| crystal | symmetry | theory | area of the smallest interface cell matching the ZnO(0001) substrate to within 2% [Å²] | in-plane strain for the best simple epitaxial match to (0001)-oriented ZnO [%] |
|---|---|---|---|---|
| TaAl2 | Pnma | DFT-r2SCAN | 54 | 15.4 |